Simulation summary

- TaWS4 (space group Cm): rev-vdW-DF2 density of states within about 0.2 eV of the Fermi level 0.399 states/eV per atom
- TiNbO4 (space group I-4m2), (1 0 0) facet, 7.8 Å film: PBEsol density of states within about 0.2 eV of the Fermi level 0.186 states/eV per atom, largest spin moment on one atom 0.000 μB
- ZrLiSiAs (space group P4/nmm), (1 0 0) facet, 3.6 Å film: PBE (remark: doubtful) density of states within about 0.2 eV of the Fermi level 0.372 states/eV per atom
- ZrB12 (space group Fm-3m), (0 0 1) facet, 11.1 Å film: PBE density of states within about 0.2 eV of the Fermi level 0.168 states/eV per atom
- tetragonal HfH2, (1 0 0) facet, 5.2 Å film: optB88-vdW density of states within about 0.2 eV of the Fermi level 0.306 states/eV per atom
- Au5Ag, thin (110)-oriented layer, about 8 Å thick ({210} on the underlying cubic axes): LDA density of states within about 0.2 eV of the Fermi level 0.308 states/eV per atom
- PtPb4 (space group P4/nbm), (100) surface, 13.4 Å film: r²SCAN density of states within about 0.2 eV of the Fermi level 0.501 states/eV per atom
- FeCu4Al5 (space group P4/mmm), (1 0 1) facet, 11.5 Å film: LDA (remark: doubtful) density of states within about 0.2 eV of the Fermi level 0.397 states/eV per atom